Computed values

According to PBEsol, Mg2 O8 Sn3 (space group C2/m, #12) has a mean distance from the Mg site to its 5 nearest neighbours of 2.113 Å.